{"compound": "Bi₅HfY₃", "space_group": "P6₃/mcm, No. 193", "method": "r2SCAN+rVV10", "mean interband ε″ (800–2500 nm)": 27}
{"compound": "La₂Pd₅Zn", "space_group": "I4mm, No. 107", "method": "r2SCAN", "mean interband ε″ (800–2500 nm)": 33}
{"compound": "BCIrTh", "space_group": "P4/nmm, No. 129", "method": "r2SCAN", "mean interband ε″ (800–2500 nm)": 19}
{"compound": "Au₄Pt₃Sr₂", "space_group": "Fmmm, No. 69", "method": "r2SCAN", "mean interband ε″ (800–2500 nm)": 32}
{"compound": "Mg4IrBi", "space_group": "C2/c", "method": "r2SCAN", "mean interband ε″ (800–2500 nm)": 20}
{"compound": "Ag₂AuMg", "space_group": "P4/mmm, No. 123", "method": "r2SCAN", "mean interband ε″ (800–2500 nm)": 19}
{"compound": "Ti5Ga2P2", "space_group": "Cmce", "method": "r2SCAN", "mean interband ε″ (800–2500 nm)": 35}
{"compound": "CoNbNiRh", "space_group": "Pmmm, No. 47", "method": "r2SCAN", "mean interband ε″ (800–2500 nm)": 31}
{"compound": "La₃Pd₂Sn₄", "space_group": "C2/m, No. 12", "method": "r2SCAN", "mean interband ε″ (800–2500 nm)": 24}
{"compound": "Ge₂SSc₃", "space_group": "Immm, No. 71", "method": "r2SCAN", "mean interband ε″ (800–2500 nm)": 18}
{"compound": "BaGe₅", "space_group": "Imma, No. 74", "method": "r2SCAN", "mean interband ε″ (800–2500 nm)": 19}
{"compound": "Rh4IrGa5", "space_group": "P4/mmm", "method": "r2SCAN", "mean interband ε″ (800–2500 nm)": 19}
{"compound": "As₄Rh₄Y₃", "space_group": "Immm, No. 71", "method": "r2SCAN", "mean interband ε″ (800–2500 nm)": 24}
{"compound": "Ge₂LaMgZn₂", "space_group": "P3̄m1, No. 164", "method": "r2SCAN", "mean interband ε″ (800–2500 nm)": 24}
{"compound": "Sc3Pd5Zn", "space_group": "P63/mcm", "method": "r2SCAN", "mean interband ε″ (800–2500 nm)": 33}
{"compound": "Co₂RhZr₈", "space_group": "C2/m, No. 12", "method": "r2SCAN", "mean interband ε″ (800–2500 nm)": 48}
{"compound": "AuCaGaMg", "space_group": "Cmc2₁, No. 36", "method": "r2SCAN", "mean interband ε″ (800–2500 nm)": 32}
{"compound": "Ga₃SiSr₃", "space_group": "C2/m, No. 12", "method": "r2SCAN", "mean interband ε″ (800–2500 nm)": 20}
{"compound": "Ca₃Ge₃Ir", "space_group": "Cmcm, No. 63", "method": "r2SCAN", "mean interband ε″ (800–2500 nm)": 13}
{"compound": "PTiV", "space_group": "Pnma, No. 62", "method": "r2SCAN", "mean interband ε″ (800–2500 nm)": 42}
{"compound": "AlCo₂Fe", "space_group": "P4/mmm, No. 123", "method": "r2SCAN", "mean interband ε″ (800–2500 nm)": 20}
{"compound": "Al₅CoZr", "space_group": "P4/mmm, No. 123", "method": "r2SCAN", "mean interband ε″ (800–2500 nm)": 19}
{"compound": "AgAu₅Cu₆", "space_group": "Cmmm, No. 65", "method": "r2SCAN", "mean interband ε″ (800–2500 nm)": 9.4}
{"compound": "Sc5Co4Si10", "space_group": "P4/mbm", "method": "r2SCAN", "mean interband ε″ (800–2500 nm)": 28}
{"compound": "Ge₃IrLa₂", "space_group": "Pmm2, No. 25", "method": "r2SCAN", "mean interband ε″ (800–2500 nm)": 31}
{"compound": "IrSiZr", "space_group": "Pnma, No. 62", "method": "r2SCAN", "mean interband ε″ (800–2500 nm)": 18}
{"compound": "La₃Rh₄Si₂", "space_group": "C2/m, No. 12", "method": "r2SCAN", "mean interband ε″ (800–2500 nm)": 31}
{"compound": "Chevrel-phase ErMo₆Se₈", "method": "r2SCAN", "mean interband ε″ (800–2500 nm)": 3.8}
{"compound": "GeNb₄Ni", "space_group": "P4/mcc, No. 124", "method": "r2SCAN", "mean interband ε″ (800–2500 nm)": 47}
{"compound": "IrYZr", "space_group": "Pnma, No. 62", "method": "r2SCAN", "mean interband ε″ (800–2500 nm)": 30}
{"compound": "CoGe₄NiY₂", "space_group": "Amm2, No. 38", "method": "r2SCAN", "mean interband ε″ (800–2500 nm)": 24}
{"compound": "AgBaMgSn₂", "space_group": "I4̄m2, No. 119", "method": "r2SCAN", "mean interband ε″ (800–2500 nm)": 14}